Simulation summary

Task: estimate the r2SCAN+rVV10 result for (0001)-oriented wurtzite AlN between shorted (001)-oriented platinum electrodes (8 cation planes thick, fcc Pt strained to fit the film, abrupt single-domain model, at the interface that the polarization points toward) (remark: not checked against measurements).
Answer: areal number density of film Al to electrode Pt contacts 17.2 per nm², shortest distance from a film aluminum atom to an electrode platinum atom 2.48 angstrom and mean interfacial bond length between film Al and electrode Pt 2.62 angstrom